Simulation summary

gas-phase conversion of GaF₃ to GaBrF₂ via protonolysis by HBr with release of HF
functional: PBE0-D3(BJ)//ωB97X-D3(BJ)
enthalpy of reaction at 298 K: -50.1 kJ mol⁻¹

aqueous [Zr(C6H4NO2)(OH)3(H2O)], distorted octahedral, singlet, ligand bound by 1 carboxyl O and 1 ring N; ligand, in any protonation state: picolinate
functional: ωB97M-V/SMD//B3LYP-D4 with no outer waters
Wiberg bond index (WBI) for Zr–O(carboxyl): 0.46
Zr–N(ring) Wiberg bond index: 0.30
lowest Zr–OH Wiberg bond index: 0.86
greatest Wiberg bond index from Zr to a hydroxido ligand: 0.89
Wiberg bond order between Zr and coordinated water: 0.26

hydroxylated monoclinic HfO₂(-111) with terminal and bridging OH densities of 2.3 and 2.3 nm⁻² respectively, band of the antisymmetric Mo-O stretch of O bonded to Hf and Mo (2 modes per cell) at the reacting site before the step O-H* + O-MoO2Cl* → (O)2MoO2* + HCl (earlier: MoO2Cl2 binds at O-H and loses Cl as HCl), 1.3 nm² cell
functional: r2SCAN+rVV10
remark: such values missed their lab check in r2SCAN+rVV10; other bonds also changed, which the equation doesn't show
mean harmonic wavenumber weighted by IR intensity: 820 cm^-1
harmonic vibrational frequency upon H-to-D isotopic substitution: 824 cm^-1

pristine Ru(0001), ordered monolayer of the amine C18H39N (R-NH2 → RNH2*, R = octadecyl), 4.54 molecules per nm², 2 per cell
functional: optB88-vdW on rev-vdW-DF2 geometries
remark: this kind of calculation missed its lab check; such changes were mostly too negative; noisy by about 0.05 eV
coating-induced work function change: -3.02 eV

ZrHfO₄ [No. 7], La–Ti complex (La_Zr–Ti_Hf), polar orthorhombic phase, Hf and Zr in alternate (001) planes, charge -1
functional: r2SCAN
average net Bader charge of 2 oxygen atoms at a distance of 3.2 Å from the defect centre: -1.32 e
Q_Zr (Bader, single atom at r = 3.4 Å from the defect centre): 2.65 e
Q_O (Bader, single atom at r = 3.4 Å from the defect centre): -1.35 e
Q_O (Bader, single atom at r = 3.5 Å from the defect centre): -1.31 e
average net Bader charge of 2 oxygen atoms at a distance of 3.8 Å from the defect centre: -1.31 e
Q_O (Bader, single atom at r = 3.9 Å from the defect centre): -1.33 e

S replacing O near the interface of amorphous HfO₂ on a single MoS₂ layer, 1.2 Å into the amorphous HfO2 from interface 1, at a site bonded to 3 Hf
functional: HSE06+D3(BJ)
remark: one site in one model
net magnetic moment (spin only) in charge state +4: 0.00 μB
S–O bond length, the shortest bond of the S atom, in charge state +4: 1.571 Å
IAO charge on the sulfur atom (q = +4): 0.87 e

H-terminated Ge(100)-(2×1) with one H per dimer atom, reaction Ge-H* + Hf(NEtMe)4 → Ge-NEtMe* + HfH(NEtMe)3 (ligand's swap with surface hydrogen), 1.28 nm² cell
functional: HSE06-D3(BJ)//r2SCAN+rVV10
remark: not checked against measurements; crowded by its periodic images
activation energy from the adsorbed state: 1.02 eV
ΔE‡ measured from the infinitely separated reactants: -0.03 eV
backward barrier from the adsorbed products: 0.29 eV

Ti at the coincidence interface of Ru(0001) with N-terminated WC-type TaN(0001), substituting on the most compressed Ru site, one solute atom per 1.01 nm², matched at 16:13 surface cells, rotated by 13.9°, TaN strained by 2.2% and 2.2%
functional: r2SCAN
remark: not checked against measurements; an idealized interface, with no sites tried inside the TaN
segregation energy relative to a substitutional site in bulk Ru (negative = favorable segregation): -1.78 eV

amorphous Ga-Zn oxide (Ga:Zn = 1:1), Zn atom (bonded to 5 O; 3.50 Å from the defect) at an O vacancy (charge +2; the missing O was bonded to 1 Ga and 3 Zn; nearest metals Ga at 2.1 Å, Zn at 2.7 Å, Zn at 2.8 Å, Zn at 2.9 Å and Ga at 3.2 Å)
functional: LAK on r2SCAN geometries
remark: such values missed their lab check; a learned potential made the glass; includes a lasting rearrangement of the glass
QCC C_Q for Zn-67: 35.2 MHz

α-Fe, substitutional Ta (Ta_Fe)
functional: PBEsol
solute local moment: -0.3 μB
ΔM_tot (defective minus pristine cell): -3.3 μB

(0001) surface of α-quartz SiO₂ with 9.7 F per nm², etch step (*O)2SiF2 + Cl2(g) → (*O)SiClF2 + *OCl (Cl2 breaking the Si-O back bond), 1.44 nm² cell
functional: transition-state theory on r2SCAN+rVV10
remark: this method missed its lab check on barriers; a lower path may exist
log10(rate/s⁻¹) per free site, from the gas at 1 Torr and 25 °C: -40.4
log10(rate/s⁻¹) per free site, from the gas at 1 Torr and 250 °C: -22.2
log10(rate/s⁻¹) per free site, from the gas at 1 Torr and 600 °C: -12.4
log10 k (k in s⁻¹) at 25 °C, starting from the adsorbed state: -34.0
log10 k (k in s⁻¹) at 250 °C, starting from the adsorbed state: -14.6

hexagonal La2O3 [P-3m1], Ge on La's site next to Si on La's site, charge 0, atom: Ge with 3 O at 1.90 to 2.11 Å, part of the defect
functional: r2SCAN
ground-state Bader charge of Ge: 1.24 e

m-ZrO₂, Ga–Ge complex (Ga_Zr–Ge_Zr), charge -3
functional: r2SCAN
Q_O (Bader, single atom at r = 1.3 Å from the defect centre): -1.29 e
Q_O (Bader, single atom at r = 2.0 Å from the defect centre): -1.31 e
Q_O (Bader, single atom at r = 2.3 Å from the defect centre): -1.31 e
Q_O (Bader, single atom at r = 2.4 Å from the defect centre): -1.31 e
Q_Zr (Bader, single atom at r = 2.8 Å from the defect centre): 2.63 e
Q_O (Bader, single atom at r = 2.9 Å from the defect centre): -1.33 e

the gas-phase protolysis MoI4 + HCOOH → Mo(HCOO)I3 + HI
functional: transition-state theory with Eckart tunneling on ωB97M-V//ωB97X-D3(BJ)
remark: this method missed its lab check on rates
log10 rate constant (cm3 molecule-1 s-1, 100 °C, high-P limit): -18.6
log10 rate constant (cm3 molecule-1 s-1, 200 °C, high-P limit): -17.6
log10 rate constant (cm3 molecule-1 s-1, 300 °C, high-P limit): -16.9
log10 rate constant (cm3 molecule-1 s-1, 400 °C, high-P limit): -16.3

In-Ga-O in the amorphous phase (In:Ga at. ratio 1:1), In atom (bonded to 5 O; 3.60 Å from the defect) at two interstitial H from a split H2 (charge 0; as one H on metal and a hydroxyl; the metals nearest to either H are In at 1.8 Å, Ga at 2.3 Å, In at 2.7 Å, In at 2.7 Å and In at 2.8 Å)
functional: HSE06 on r2SCAN geometries
remark: such values missed their lab check, which had only other elements; a learned potential made the glass
nuclear quadrupole interaction constant C_Q(¹¹⁵In): -449 MHz

macedonite (TiPbO₃), interstitial Mn (Mnᵢ), in the growth that favours it most, with chemical potentials relative to the elements of -1.57 eV for Mn
functional: r2SCAN with HSE06 band edges
remark: a lower state may be missing; not checked against measurements
E_f(q = +3, EF = E_VBM): -3.45 eV
E_f(q = +2, EF = E_VBM): -1.75 eV
E_f(q = +1, EF = E_VBM): 1.21 eV
E_form (EF at midgap): 1.13 eV